[GGA-PBEsol] Ca4Si2Se7S in Pm, -0.8% biaxial strain in the (100) plane: static dielectric constant = 13.2
[GGA-PBEsol] Zn2Ga3AlO8 in R-3m, +3% biaxial strain in the (0001) plane, other dimensions held: static dielectric constant = 12.6